First-principles data

compound	space group	method	net magnetic moment μ [Bohr magnetons per atom]
TaNi₇P₂	No. 139	r2SCAN meta-GGA	0.00
ThNi₂Si₂	No. 139	r2SCAN meta-GGA	0.00
Ti₂Au	No. 139	r2SCAN meta-GGA	0.00
BiCu₈Mg₄Ge₄Te₁₅	No. 8	HSEsol	0.00
YPdGa3	Pm-3m	r²SCAN+rVV10	0.00
La₂AlRuO₆	No. 148	r2SCAN meta-GGA	0.00
Ba₃Bi₂O₈	No. 166	HSE06 hybrid DFT	0.00
HfMoN2	P63/mmc	r2SCAN meta-GGA	0.00
Ba₁₅Cu₈SnO₂₄	No. 5	r²SCAN+U	0.00
Ba₃Ti₂O₆	No. 139	r2SCAN meta-GGA	0.00
SiSe	Pnma	r²SCAN+rVV10	0.00
BaUO₄	No. 57	r2SCAN meta-GGA	0.00